Simulation summary

crystal	case	theory	remark	quadrupole coupling C_Q of ⁷¹Ga [MHz]
amorphous In-Ga-Zn oxide (In:Ga:Zn = 2:3:1)	Ga atom (bonded to 4 O; to 5 O without the defect; 2.68 Å from the defect) at interstitial H (charge +1; as a hydroxyl; nearest metals Ga at 2.4 Å, Ga at 2.7 Å, Ga at 2.7 Å, Ga at 3.4 Å and In at 3.5 Å)	LAK on r2SCAN geometries	such values missed their lab check; a learned potential made the glass	23.5
a-In–Ga–Zn–O with cation ratio In:Ga:Zn = 1:4:1	Ga atom (bonded to 4 O; to 5 O without the defect; 3.10 Å from the defect) at interstitial H (charge -1; as a hydroxyl; nearest metals Ga at 2.4 Å, Ga at 2.7 Å, In at 2.8 Å, In at 3.0 Å and Ga at 3.1 Å)	LAK on r2SCAN geometries	such values missed their lab check; a learned potential made the glass; metals trap two of the electrons, and in HSE06 such forms are almost never as stable as charge +1	15.3